Calculated properties

HSE06-D3(BJ)//r2SCAN+rVV10 with a ωB97M-V cluster correction predicts that the etch step (*O)3SiF + COF2(g) → (*O)2SiF2 + *OCOF (COF2 breaking the Si-O back bond) on a-SiO₂ surface with OH coverage of 4.1 nm⁻² (cleavage of the 1.63 Å bond of the Si initially coordinated by F at 1.58 Å and O at 1.60, 1.61 and 1.63 Å, cell area 1.45 nm²) (remark: not checked against measurements; one patch of a glass that a learned potential made; one site of one small amorphous model; the reference surface relaxed to a lower form; the surface is metastable, as it has a lower form) has an adsorption energy E_ads before reaction (negative = exothermic) of -0.42 eV and a product energy minus the sum of the isolated reactant energies of -1.67 eV.